[PET-OMat-S (machine-learned potential)] ordered Pb₂MgGeSe₀.₅S₃.₅ in Fmm2 (remark: doubtful: the cell and its end members may not have kept one structure): ΔH_mix relative to Pb₂MgGeS₄ (Pmm2) and Pb₂MgGeSe₄ (Pmm2) = 2.964 meV/atom